DFT results

| Crystal | Space group | Case | Method | Calculated E_gap [eV] |
|---|---|---|---|---|
| hafnium tantalum germanide (Hf2TaGe6) | C222, orthorhombic | (001)-oriented surface, 6.9 Å slab | HSE06 | 0.00 |
| yttrium tantalum nitride (Y4TaN5) | I4, tetragonal | (110)-oriented surface, 21.1 Å slab | HSE06 | 0.00 |
| V16ON | Cmmm | - | LDA | 0.00 |
| titanium vanadium nitride (TiVN) | P4/nmm, tetragonal | (100)-oriented surface, 4.5 Å slab | rVV10 | 0.00 |
| Ta8Ru | I4/mmm | (110) surface, 6.9 Å film | r²SCAN | 0.00 |
| Mg2RhAu intermetallic | P4/mmm, tetragonal | (110)-oriented surface, 11.4 Å slab | HSE06 | 0.00 |
| Au2PdSn intermetallic | I-4m2, tetragonal | (100)-oriented surface, 4.1 Å slab | HSE06 | 0.00 |
| La2AgSn2 | P4/mbm | (100) surface, 15.2 Å film | HSE06 | 0.00 |
| AgAlTe2 | - | (010) film, about 9 Å thick ({110} on the underlying cubic axes), with S for the outermost Te | HSE06 | 2.25 |
| titanium oxide (Ti3O4) | Fmmm, orthorhombic | - | HSE06 | 0.00 |
| barium copper silicide (BaCu2Si) | P63/mmc, hexagonal | (10-10)-oriented surface, 7.2 Å slab | PBEsol | 0.00 |
| Tl2HfBr2I4 | C2/m, monoclinic | - | HSE03 | 2.86 |
| YSc2Al | P4mm | (110) surface, 7.0 Å film | LDA | 0.00 |
| CoNi2Te2 | Ibam | (110) surface, 10.3 Å film | HSE06 | 0.00 |
| Ni5Ge | C2/m | (100) surface, 7.4 Å film | HISS | 0.00 |
| thallium copper tin selenide (Tl2Cu2SnSe4) | Fmm2, orthorhombic | (110)-oriented surface, 4.0 Å slab | HISS | 2.00 |